First-principles data

| formula | theory | remark | result |
|---|---|---|---|
| orthorhombic BaNb2O6 (001)/monoclinic HfO2 (111) stack | r2SCAN+rVV10 with HSE06 band edges | - | ΔE_v (BaNb2O6 relative to HfO2) -0.434 eV; ΔE_c (BaNb2O6 relative to HfO2) -1.76 eV |
| InSe (0001) (P63/mmc)/cubic SrF2 (111) stack | r2SCAN+rVV10 with HSE06 band edges | - | ΔE_v (InSe relative to SrF2) 3.56 eV; ΔE_c (InSe relative to SrF2) -4.39 eV |
| orthorhombic RbO (011)/cubic Si (100) stack, coincidence cell 2 | r2SCAN+rVV10 with HSE06 band edges | - | ΔE_v (RbO relative to Si) -0.372 eV; ΔE_c (RbO relative to Si) 2.01 eV |
| Pnma CuSbS2(001) on Fm-3m SrS(100) | r2SCAN+rVV10 with HSE06 band edges | - | ΔE_v (CuSbS2 relative to SrS) 0.276 eV; ΔE_c (CuSbS2 relative to SrS) -1.50 eV |
| Imma Zn2SnO4(101) [spinel (111)] on Fm-3m Ar(111), fit 2 | r2SCAN+rVV10 with HSE06 band edges | - | ΔE_v (Zn2SnO4 relative to Ar) 4.85 eV; ΔE_c (Zn2SnO4 relative to Ar) -2.74 eV |
| tetragonal LaCuOS (102)/antifluorite K2Te (110) stack | r2SCAN+rVV10 with HSE06 band edges | - | ΔE_v (LaCuOS relative to K2Te) 0.279 eV; ΔE_c (LaCuOS relative to K2Te) 0.354 eV |
| tetragonal Sr2TiO4 (001)/cubic MgAl2O4 (100) stack | r2SCAN+rVV10 with HSE06 band edges | - | ΔE_v (Sr2TiO4 relative to MgAl2O4) 1.11 eV; ΔE_c (Sr2TiO4 relative to MgAl2O4) -2.63 eV |
| orthorhombic GeSe (100)/cubic PbSe (110) stack, coincidence cell 3 | r2SCAN+rVV10 with HSE06 band edges | - | ΔE_v (GeSe relative to PbSe) 0.0589 eV; ΔE_c (GeSe relative to PbSe) 1.08 eV |
| F-43m YNiSb(110) on F-43m ErAuSn(110) | r2SCAN+rVV10 with HSE06 band edges | 4f levels left out | ΔE_v (YNiSb relative to ErAuSn) -0.590 eV; ΔE_c (YNiSb relative to ErAuSn) -0.216 eV |
| cubic Cs2PtCl6 (100)/monoclinic BiVO4 (010) stack | r2SCAN+rVV10 with HSE06 band edges | - | ΔE_v (Cs2PtCl6 relative to BiVO4) 1.22 eV; ΔE_c (Cs2PtCl6 relative to BiVO4) 1.24 eV |
| wurtz-stannite Cu2ZnSiS4 (010)/rock-salt MgO (100) stack | r2SCAN+rVV10 with HSE06 band edges | - | ΔE_v (Cu2ZnSiS4 relative to MgO) 0.405 eV; ΔE_c (Cu2ZnSiS4 relative to MgO) -3.59 eV |
| rock-salt LiI (110)/orthorhombic Si2CN4 (100) stack | r2SCAN+rVV10 with HSE06 band edges | - | ΔE_v (LiI relative to Si2CN4) 1.18 eV; ΔE_c (LiI relative to Si2CN4) 0.374 eV |
| orthorhombic MoO3 (100)/trigonal CaZn2P2 (10-11) stack | r2SCAN+rVV10 with HSE06 band edges | - | ΔE_v (MoO3 relative to CaZn2P2) -3.05 eV; ΔE_c (MoO3 relative to CaZn2P2) -1.34 eV |
| cubic Li2S (111)/InSe (0001) (P-6m2) stack | r2SCAN+rVV10 with HSE06 band edges | - | ΔE_v (Li2S relative to InSe) 0.376 eV; ΔE_c (Li2S relative to InSe) 3.60 eV |
| tetragonal BaTiO3 (100)/tetragonal Zn3P2 (001) stack | r2SCAN+rVV10 with HSE06 band edges | - | ΔE_v (BaTiO3 relative to Zn3P2) -2.91 eV; ΔE_c (BaTiO3 relative to Zn3P2) -0.794 eV |
| P-3m1 ZrSe2(0001) on I-42d CuGaSe2(101) | r2SCAN+rVV10 with HSE06 band edges | - | ΔE_v (ZrSe2 relative to CuGaSe2) -0.325 eV; ΔE_c (ZrSe2 relative to CuGaSe2) -0.843 eV |
| Fm-3m Mg2Si(110) on Fm-3m NaI(110) | r2SCAN+rVV10 with HSE06 band edges | - | ΔE_v (Mg2Si relative to NaI) 3.24 eV; ΔE_c (Mg2Si relative to NaI) -0.695 eV |
| cubic BP (110)/cubic SiC2N4 (110) stack | r2SCAN+rVV10 with HSE06 band edges | - | ΔE_v (BP relative to SiC2N4) 1.20 eV; ΔE_c (BP relative to SiC2N4) -2.41 eV |
| cubic SrTe (100)/cubic CrN (100) stack | r2SCAN+rVV10 with HSE06 band edges | - | ΔE_v (SrTe relative to CrN) -0.0679 eV; ΔE_c (SrTe relative to CrN) 0.511 eV |
| hexagonal PrBr3 (10-10)/trigonal CaMg2N2 (0001) stack | r2SCAN+rVV10 with HSE06 band edges | 4f levels left out | ΔE_v (PrBr3 relative to CaMg2N2) -3.52 eV; ΔE_c (PrBr3 relative to CaMg2N2) -2.52 eV |
| tetragonal CuAlSe2 (110)/cubic SrN2O6 (110) stack | r2SCAN+rVV10 with HSE06 band edges | - | ΔE_v (CuAlSe2 relative to SrN2O6) 4.45 eV; ΔE_c (CuAlSe2 relative to SrN2O6) 0.980 eV |
| hexagonal perovskite Ba5Nb4O15 (0001)/hexagonal GaN (11-20) stack | r2SCAN+rVV10 with HSE06 band edges | - | ΔE_v (Ba5Nb4O15 relative to GaN) -1.77 eV; ΔE_c (Ba5Nb4O15 relative to GaN) -0.871 eV |
| R-3 ZnTiO3(10-14) on P-4m2 InGaAs2(100) [zincblende (110)] | r2SCAN+rVV10 with HSE06 band edges | - | ΔE_v (ZnTiO3 relative to InGaAs2) -3.26 eV; ΔE_c (ZnTiO3 relative to InGaAs2) 0.947 eV |
| P4/nmm NaMgAs(001) on Pm-3m SrTiO3(100) | r2SCAN+rVV10 with HSE06 band edges | - | ΔE_v (NaMgAs relative to SrTiO3) 3.17 eV; ΔE_c (NaMgAs relative to SrTiO3) 1.59 eV |